We ran r2SCAN meta-GGA on K4AuCuAs2 [C2/m, No. 12] and found that its lattice parameter along the a axis is 7.655 angstrom, its unit-cell edge length b is 9.967 angstrom and its lattice parameter c is 5.961 angstrom.